First-principles data

Task: estimate the DFT (r2SCAN) result for Co2Pd8Pt (space group C2/m).
Answer: nearest neighbours (Co–Pd) 2.61 Å, nearest neighbours (Pd–Pd) 2.68 Å and nearest neighbours (Pd–Pt) 2.73 Å

Task: estimate the r2SCAN+rVV10 shifted to the HSE06 gap result for Rh2TeSeBr2 (space group Cm).
Answer: theoretical onset above band gap 0.23 eV, onset of direct absorption at 10 per μm 2.18 eV, direct absorption at 589 nm 6.2 per μm and efficiency of an ideal solar cell 0.5 μm thick by direct absorption 23.9 %

Q: What does DFT (r2SCAN) give for Hf3Rh2PdGaAl2 (space group Amm2)?
A: The field gradient Vzz (Rh) is 16.7 ×10²¹ V/m², the field gradient's asymmetry (Rh) is 0.23, the field gradient Vzz (Pd) is 9.01 ×10²¹ V/m², the field gradient's asymmetry (Pd) is 0.03, the quadrupole coupling size (Pd) is 144 MHz and the highest NQR line (Pd) is 43.1 MHz.

Task: estimate the DFT (r2SCAN) result for W3Al4 (space group I4/mmm).
Answer: wavelength (dip in reflectance) 530 nm and reflectance (dip in reflectance) 38 %

Q: What does r2SCAN shifted to the HSE06 gap give for Rb2CdP2O6 (space group R-3m)?
A: The refractive index at 589 nm (across c) is 1.72 and the refractive index at 589 nm (along c) is 1.73.

Task: estimate the DFT (r2SCAN) result for Ba2PuTaO6 (space group C2/m).
Answer: formation energy -3.32 eV/atom

Q: What does r2SCAN+U give for Bi2NiRuO8 (space group Cmmm)?
A: The sizes of spin moments (with spin-orbit coupling, Ni) is 1.65 μB and the sizes of spin moments (with spin-orbit coupling, Ru) is 1.19 μB.

Task: estimate the r2SCAN shifted to the HSE06 gap result for Ag6BrF7 (space group R3).
Answer: theoretical onset above band gap 0.03 eV, onset of direct absorption at 10 per μm 0.33 eV, direct absorption at 589 nm 15 per μm and efficiency of an ideal solar cell 0.5 μm thick by direct absorption 4.0 %

Q: What does DFT (r2SCAN) give for Y2AuIn (space group Amm2)?
A: The states at the Fermi level is 0.63 per eV per atom.

Q: What does DFT (r2SCAN) give for Ti4C2SbSe (space group P-6m2)?
A: The states at the Fermi level is 0.45 per eV per atom.

Task: estimate the DFT (r2SCAN) result for Mg10In6Ga (space group P-31m).
Answer: absorption of a small sphere in water (400 to 700 nm) 7.8 μm²/μm³ and absorption of a small sphere in water (700 to 1350 nm) 1.8 μm²/μm³

Q: What does DFT (r2SCAN) give for Y5Al2Ge (space group I4/mcm)?
A: The states at the Fermi level is 0.67 per eV per atom.

Task: estimate the r2SCAN+U result for La5NiFe4O15 (space group C2/m).
Answer: net magnetic moment 0.04 μB/atom

Q: What does DFT (r2SCAN) give for Pd5Ag6 (space group C2/m)?
A: The reflectance (450 nm) is 54 %, the reflectance (550 nm) is 55 %, the reflectance (633 nm) is 59 % and the reflectance (650 nm) is 59 %.

Task: estimate the r2SCAN+U result for Mg14ZnNiO16 (space group P4/mmm).
Answer: gap slope with pressure 8.4 meV/GPa, theoretical gap slope with log volume -1.44 eV, log moment slope with log volume 0.02 and hydrostatic bulk modulus 171 GPa

Task: estimate the DFT (r2SCAN) result for HfTaZn4 (space group F-43m).
Answer: permittivity at 633 nm (ε1) -0.76 and permittivity at 633 nm (ε2) 17